Simulation summary

Calculations on Sr3TiSn2O9 in P-3m1 with AM05 yield a conduction-band effective mass of 0.54 m_0.
Calculations on chalcopyrite GeP₂Zn with LAK (remark: doubtful: it includes the strain energy of another functional's geometry) yield a ΔHf of -0.32 eV/atom. Experimentally, it has a formation enthalpy of -96.7 kJ/mol.
With r2SCAN meta-GGA, we obtain for Al₂N₂Ti₃V in #156 an ab-plane electron-phonon resistivity at room temperature of 24.98 micro-ohm cm, an e-ph resistivity at room temperature (I ∥ c) of 84.37 micro-ohm cm, an e-ph coupling constant of 0.371 and an average distance an electron travels between collisions at room temperature of 5.284 nm.
Calculations on Al₂Be₂NP₅Si₂ in #1 (uniaxially strained by -3.6% along [100]) with r2SCAN meta-GGA yield a theoretical band gap of 0.89 eV.
Calculations on AgCu₅ in #47 with EAM (force field) yield a G_Hill of 32.82 GPa, a Young's modulus (Voigt–Reuss–Hill average) of 90.14 GPa, a VRH Poisson's ratio of 0.373, an isotropic aggregate VP of 4.252 km/s, a shear sound speed (polycrystalline) of 1.911 km/s and a Debye temperature from elastic constants of 272.2 K.
Calculations on Bi₂KMg₄Sb in #123 with DFT (PBEsol) yield a theoretical smallest direct gap of 0.605 eV.
With MS-B86bl, we obtain for Ge₃SiVW in #38 (remark: doubtful: it includes the strain energy of another functional's geometry) a ΔHf of -0.17 eV/atom.
Calculations on S₂Se₃Te₂Zn₇ in #160 with AM05 (remark: doubtful: it includes the strain energy of another functional's geometry) yield a ΔHf of -0.50 eV/atom.
Calculations on Ga4PAsSb2 in Pmm2 with HSE06 hybrid DFT yield a largest As–ligand distance in the first coordination shell of 2.517 Å.
With DFT (PBEsol), we obtain for As₃Be₂PSn₂ in #5 (+1.5% biaxial strain parallel to (001)) a lowest ω_opt(Γ) (< 0 if imaginary) of 81.04 cm⁻¹.
With MACE-MPA-0 (machine-learned potential), we obtain for paramontroseite O₂V (+2% biaxial strain parallel to (001)) (remark: doubtful: it relaxed to a cell whose proportions differ from the given one's by over 8%) an E_strain of 8.165 meV atom⁻¹ and an average in-plane stress (tensile positive) of 5.733 GPa.
With HSE06 hybrid DFT, we obtain for Cu₄NbTi in #71 a theoretical band gap of 0.00 eV.